(110)-oriented Fe2 In1 Nb1 surface [Fm-3m], 8.6 Å thick film by PBEsol+DMFT -> highest long-lived on-site d-electron moment in the paramagnetic (PM) phase 1.454 μ_B, largest instantaneous d-shell magnetic moment 2.200 μ_B, mass enhancement m*/m 2.669
TiCo2Si [Fm-3m] by PBEsol+DMFT -> highest long-lived on-site d-electron moment in the paramagnetic (PM) phase 0.455 μ_B, largest instantaneous d-shell magnetic moment 1.423 μ_B, mass enhancement m*/m 1.812
(110)-oriented Al1 Cu1 Ni2 surface [Pmmm], 4.1 Å thick film by PBEsol+DMFT -> highest long-lived on-site d-electron moment in the paramagnetic (PM) phase 0.099 μ_B, largest instantaneous d-shell magnetic moment 0.963 μ_B, mass enhancement m*/m 1.344
Ni1 Pt6 W1 [P4/mmm], point defect Va_W^{×}, cell size N_atoms = 32 by PBEsol+DMFT -> highest long-lived on-site d-electron moment in the paramagnetic (PM) phase 0.664 μ_B, largest instantaneous d-shell magnetic moment 1.053 μ_B
FeSi-type PdAl, point defect Co_Al, 1 out of 16 by PBEsol+DMFT -> highest long-lived on-site d-electron moment in the paramagnetic (PM) phase 1.736 μ_B, largest instantaneous d-shell magnetic moment 1.918 μ_B
Co1 Hf2 Ni1 Si2 [R3m] by PBEsol+DMFT -> highest long-lived on-site d-electron moment in the paramagnetic (PM) phase 0.312 μ_B, largest instantaneous d-shell magnetic moment 1.389 μ_B
Gd1 Mn1 Si1 [P4/nmm] by PBEsol+DMFT -> highest long-lived on-site d-electron moment in the paramagnetic (PM) phase 1.923 μ_B, largest instantaneous d-shell magnetic moment 2.609 μ_B
Hf3Zr6Ti3Fe2Se4 [P31m] by PBEsol+DMFT -> highest long-lived on-site d-electron moment in the paramagnetic (PM) phase 0.286 μ_B, largest instantaneous d-shell magnetic moment 1.781 μ_B, mass enhancement m*/m 1.168
Mg3 O8 V2 [Cmce], point defect Br_O (site 1 of 3), 1 out of 16 by PBEsol+DMFT -> highest long-lived on-site d-electron moment in the paramagnetic (PM) phase 0.994 μ_B, largest instantaneous d-shell magnetic moment 1.612 μ_B
Ti3Au2In [P4/mmm] by PBEsol+DMFT -> highest long-lived on-site d-electron moment in the paramagnetic (PM) phase 0.465 μ_B, largest instantaneous d-shell magnetic moment 1.716 μ_B
Ni1 Ru8 [I4/mmm] by PBEsol+DMFT -> highest long-lived on-site d-electron moment in the paramagnetic (PM) phase 0.136 μ_B, largest instantaneous d-shell magnetic moment 1.594 μ_B, mass enhancement m*/m 1.262
LuCrO4 [I41/amd], neutral Lu vacancy, 36-atom cell by PBEsol+DMFT -> highest long-lived on-site d-electron moment in the paramagnetic (PM) phase 1.678 μ_B, largest instantaneous d-shell magnetic moment 2.177 μ_B
Cr2 H4 K2 Mg1 O10 [P-1], point defect As_O (site 3 of 5), 1 out of 20 by PBEsol+DMFT -> highest long-lived on-site d-electron moment in the paramagnetic (PM) phase 0.485 μ_B, largest instantaneous d-shell magnetic moment 1.773 μ_B
(001)-oriented Co1 Fe2 Pt3 surface [P2/m], 13.0 Å thick film by PBEsol+DMFT -> highest long-lived on-site d-electron moment in the paramagnetic (PM) phase 2.903 μ_B, largest instantaneous d-shell magnetic moment 3.038 μ_B
C3 O1 S1 Ti6 [C2] by PBEsol+DMFT -> highest long-lived on-site d-electron moment in the paramagnetic (PM) phase 0.102 μ_B, largest instantaneous d-shell magnetic moment 1.553 μ_B, mass enhancement m*/m 1.161
VCr2Mn [F-43m], neutral Cr vacancy (next to 4 Cr and 4 V), 32-atom cell by PBEsol+DMFT -> highest long-lived on-site d-electron moment in the paramagnetic (PM) phase 0.502 μ_B, largest instantaneous d-shell magnetic moment 2.291 μ_B
Ca1 N1 Ni1 P1, slab model of the (100) surface, approximately 7 Å thick, indexed in the ordered unit cell, with Pb on the outermost Ca sites by PBEsol+DMFT -> highest long-lived on-site d-electron moment in the paramagnetic (PM) phase 0.034 μ_B, largest instantaneous d-shell magnetic moment 0.807 μ_B, mass enhancement m*/m 1.038
O6 Ru2 Sr1 [P-31m] by PBEsol+DMFT -> highest long-lived on-site d-electron moment in the paramagnetic (PM) phase 0.802 μ_B, largest instantaneous d-shell magnetic moment 1.860 μ_B
Mg3VO4 [Cmmm], Ca substituting for Mg (site 1 of 2), 1 in 12 by PBEsol+DMFT -> highest long-lived on-site d-electron moment in the paramagnetic (PM) phase 2.914 μ_B, largest instantaneous d-shell magnetic moment 2.989 μ_B
Au3 Pd1 [P6_3/mmc] by PBEsol+DMFT -> highest long-lived on-site d-electron moment in the paramagnetic (PM) phase 0.015 μ_B, largest instantaneous d-shell magnetic moment 0.624 μ_B, mass enhancement m*/m 1.014
Fe5 Ni2 Pd1 Pt2 [P4mm] by PBEsol+DMFT -> highest long-lived on-site d-electron moment in the paramagnetic (PM) phase 2.675 μ_B, largest instantaneous d-shell magnetic moment 2.862 μ_B
Ba5 Cr5 O14 [P-3m1] by PBEsol+DMFT (remark: not the ground state) -> highest long-lived on-site d-electron moment in the paramagnetic (PM) phase 2.715 μ_B, largest instantaneous d-shell magnetic moment 2.916 μ_B
Hf1 Pt2 Se8 Sn1 [P2/m], point defect Rh_Pt (site 2 of 2), 1 out of 4 by PBEsol+DMFT -> highest long-lived on-site d-electron moment in the paramagnetic (PM) phase 0.048 μ_B, largest instantaneous d-shell magnetic moment 1.132 μ_B
PtNiS4 [P2/m], sheet, 2 layers by PBEsol+DMFT -> highest long-lived on-site d-electron moment in the paramagnetic (PM) phase 0.042 μ_B, largest instantaneous d-shell magnetic moment 1.112 μ_B
S8 V5 [C2/m], point defect Mo_V (site 2 of 3), 1 out of 10 by PBEsol+DMFT -> highest long-lived on-site d-electron moment in the paramagnetic (PM) phase 2.136 μ_B, largest instantaneous d-shell magnetic moment 2.511 μ_B
Al1 Co2 Ti1 [P4/mmm], point defect Zr_Ti, 1 out of 8 by PBEsol+DMFT -> highest long-lived on-site d-electron moment in the paramagnetic (PM) phase 0.291 μ_B, largest instantaneous d-shell magnetic moment 1.595 μ_B
NiSn3 [P63/m] by PBEsol+DMFT -> highest long-lived on-site d-electron moment in the paramagnetic (PM) phase 0.026 μ_B, largest instantaneous d-shell magnetic moment 0.956 μ_B, mass enhancement m*/m 1.094
Fe1 Ga4 Ir1 Y2 [Amm2] by PBEsol+DMFT (remark: not the ground state) -> highest long-lived on-site d-electron moment in the paramagnetic (PM) phase 1.703 μ_B, largest instantaneous d-shell magnetic moment 2.248 μ_B, mass enhancement m*/m 2.491
Fe1 Ge1 Mg2 Rh4 [P4/mmm], point defect Rh_Mg^{×} (site 2 of 2), cell size N_atoms = 32 by PBEsol+DMFT -> highest long-lived on-site d-electron moment in the paramagnetic (PM) phase 3.049 μ_B, largest instantaneous d-shell magnetic moment 3.164 μ_B
WMn2Ga [Fm-3m], neutral Mn-on-Ga antisite, 32-atom cell by PBEsol+DMFT -> highest long-lived on-site d-electron moment in the paramagnetic (PM) phase 1.782 μ_B, largest instantaneous d-shell magnetic moment 2.572 μ_B
Fe1 Ga1 Ge1 [Fddd] by PBEsol+DMFT -> highest long-lived on-site d-electron moment in the paramagnetic (PM) phase 0.904 μ_B, largest instantaneous d-shell magnetic moment 1.885 μ_B, mass enhancement m*/m 2.557
Co2 Sc1 Ti1 [P4/mmm] by PBEsol+DMFT -> highest long-lived on-site d-electron moment in the paramagnetic (PM) phase 0.365 μ_B, largest instantaneous d-shell magnetic moment 1.615 μ_B, mass enhancement m*/m 1.647